Calculated properties

- Ir₂CuZn (P4mm), neutral antisite Zn on the Ir sublattice (next to 8 Ir and 4 Zn), 32-atom supercell, referenced to the pure elements: GGA-PBEsol formation energy 0.1 eV
- Au4Ag3In2 (C2/m), (001) surface, 8.4 Å film: r2SCAN+SOC surface energy 1.0 J/m2